Compound, Case, Functional, Remark, Result
the reaction Mo(acac)* → Mo* + acac* on Mo(111), acac: acetylacetonate, harmonic transition-state theory on r2SCAN+rVV10//rev-vdW-DF2, "the same calculation in rev-vdW-DF2 missed its lab check on barriers; the barrier may be too low, as DFT didn't follow the whole path; an earlier saddle may be higher; the saddle is mainly another motion than the bond's breaking", "log10 of the forward rate constant in s⁻¹ (200 °C) 3.3; log10 of the forward rate constant in s⁻¹ (300 °C) 5.1; log10 of the forward rate constant in s⁻¹ (400 °C) 6.3; log10 of the backward rate constant in s⁻¹ (300 °C, per site at unit coverages) 4.4"
atomic H adsorbed on the clean GaP(110) surface, coverage 0.80 per nm², rev-vdW-DF2//r2SCAN+rVV10, "the same calculation in r2SCAN+rVV10 missed its lab check; the gap nearly closes, so it's sensitive to the cell and method", adsorption energy (negative if bound) -1.83 eV; adsorption energy (against half a free H2 molecule) 0.60 eV
Ruddlesden-Popper phase Sr2ZrO4, "(001) film at 0% biaxial strain, space group P42/ncm", LDA, not checked against measurements, strain energy relative to the stress-free cell 0.0 meV per formula unit; mean in-plane stress (positive if tensile) 0.0 GPa
"(Ga, F)-codoped Pbcn Hf0.5Zr0.5O2 with 3.12% of the cations replaced by Ga and 1.56% of the anions by F", "stress-free, one quasi-random Zr16Hf15GaO63F cell", r²SCAN, not checked against measurements, shortest edge of the pseudocubic cell 4.940 Å; middle edge of the pseudocubic cell 5.218 Å; longest edge of the pseudocubic cell 5.724 Å
rutile GeO2, "V_Ge defect, charge -3, spin 1/2, about C1 symmetry, nucleus: O with 2 Ge at 1.91 to 1.92 Å, with the most spin", HSE06, -, principal ¹⁷O hyperfine value (smallest in size) 80.1 MHz; principal ¹⁷O hyperfine value (middle in size) 84.2 MHz; principal ¹⁷O hyperfine value (largest in size) -317 MHz; core-polarization part of the isotropic ¹⁷O hyperfine coupling 113 MHz
clean Si(001)-2x1 with its in-plane lattice constant changed by −3.0%, "reaction PH3(g) → PH2* + H* (dissociative adsorption) at the two atoms of one dimer (bare Si and bare Si), 2.22 nm² cell", transition-state theory on RPBE//r2SCAN+rVV10, r2SCAN+rVV10 missed its lab check on barriers, "log10 of the rate of crossing the barrier in s⁻¹ (from the gas at 1 Torr, per free site, 400 °C) 1.6; log10 of the rate of crossing the barrier in s⁻¹ (from the gas at 1 Torr, per free site, 600 °C) 1.8; log10 of the rate of crossing the barrier in s⁻¹ (from the gas at 1 Torr, per free site, 800 °C) 2.0; log10 of the rate of crossing the barrier in s⁻¹ (from the gas at 1 Torr, per free site, 1000 °C) 2.1; log10 of the rate constant of crossing the barrier in s⁻¹ (from the adsorbed state, 400 °C) 7.7; log10 of the rate constant of crossing the barrier in s⁻¹ (from the adsorbed state, 600 °C) 8.8"
shorted ferroelectric capacitor with P4mm KNbO3(001) meeting the terminal Ir plane of IrAl(001) at both interfaces, "17 cation planes thick, ending in NbO2, CsCl-type IrAl strained to fit the film, abrupt single-domain model", r2SCAN+rVV10, not checked against measurements; the electrode is strained by up to 6.1%, out-of-plane strain in the film's middle (relative to the bulk at the same in-plane lattice) -0.6 %
gas-phase dissociative electron attachment e⁻ + WF5(NHtBu) → WF4(NHtBu)⁻ + F, -, r2SCAN-D4//ωB97X-D3(BJ), not checked against measurements, thermochemical threshold energy at 0 K 3.52 eV
the reaction cyclo[CH(SiH2)CHCHCHCH]* → (Cp)* + SiH2* on Si-terminated PtSi(011) (axes b < a < c), -, r2SCAN+rVV10//rev-vdW-DF2, the same calculation in rev-vdW-DF2 missed its lab check; a much lower path may exist, activation barrier from the adsorbed reactant 1.31 eV
"SiO2(0001) (α-quartz, 9.7 geminal silanols/nm²)", "Cl atom (bonded to Hf; one of 4 alike) of intact adsorbed HfCl4, coverage 0.70 per nm²", r2SCAN ΔSCF on r2SCAN+rVV10 geometries, "its lab check passed, but had no case like this", "core-level Cl 2p3/2 binding energy (from the vacuum level of the adsorbate-free surface, calibrated to one measured line) 204.19 eV"
SiF2(CH3)2 adsorbed on the Ru (0001) facet, -, RPBE//rev-vdW-DF2, the same calculation in rev-vdW-DF2 missed its lab check, "adsorption energy (negative if bound) 0.28 eV; formation energy (against CH4(g), SiH4(g), HF(g) and H2(g)) -1.59 eV"
amorphous Ta2O5 with 4.7 OH/nm², "bis(tert-butylimido)bis(dimethylamido)molybdenum adsorbed, 1.27 nm² cell", transition-state theory on r2SCAN+rVV10, "not checked against measurements; a lower, reacted state exists; crowded by its periodic images; one patch of a glass that a learned potential made; the slab has a lower form", Arrhenius activation energy of molecular desorption (250 °C) 1.78 eV; log10 of the prefactor of molecular desorption in s⁻¹ (250 °C) 21.9; log10 of the rate constant of molecular desorption in s⁻¹ (150 °C) 0.6; log10 of the rate constant of molecular desorption in s⁻¹ (250 °C) 4.7; log10 of the rate constant of molecular desorption in s⁻¹ (350 °C) 7.4; log10 of the rate constant of molecular desorption in s⁻¹ (450 °C) 9.4